LaMg$_{4}$Ag$_{2}$ (P4$_{2}$/mnm); r2SCAN+rVV10; net magnetic moment μ: 0.00 μB per atom
brownmillerite Sr$_{2}$In$_{2}$O$_{5}$ (Ima2); G0W0 with spin-orbit coupling; calculated band gap: 2.87 eV